DFT results

Sm₂O₃ [P3̄m1], (0001) facet, 5.8 Å thin film
functional: GGA-PBEsol
net magnetic moment μ: 2.00 Bohr magnetons per atom